Formula; Symmetry; System; Functional; Result
molybdenum; Im-3m, cubic; F–F complex, with each F sitting off-centre in its own Mo vacancy,, 108-site supercell, 2.52 Å apart on lattice sites 4.46 Å apart, 3 shared host neighbours, each F beside 5 Mo; DFT (r2SCAN); "relaxation volume difference ΔΩ_rel (pair minus sum of isolated defects) 1.5 Å^3; max. displacement of a matrix atom 0.19 Å; q_Bader(F) -0.80 e; minimum F-Mo distance 2.17 Å; offset Δr(F) from the lattice site 1.17 Å"
ruthenium; P63/mmc, hexagonal; interstitial B paired with interstitial N, supercell: 96 sites, separation: 2.49 Å, shared host neighbors: 3, Ru neighbors: 6 for B, 6 for N; DFT (r2SCAN); "relaxation volume difference ΔΩ_rel (pair minus sum of isolated defects) 0.0 Å^3; max. displacement of a matrix atom 0.18 Å; q_Bader(B) -0.01 e; minimum B-Ru distance 2.00 Å; q_Bader(N) -1.05 e; minimum N-Ru distance 1.93 Å"